DFT results

formula	space group	functional	remark	largest atom-resolved magnetic moment [μ_B]	μ_0M [T]	energy of the lowest non-ferromagnetic order relative to the ferromagnetic state [meV per magnetic atom]
Zn2Ni3F15	P1	r²SCAN+U	the magnetic order is undecided	0.94	0.05	0.0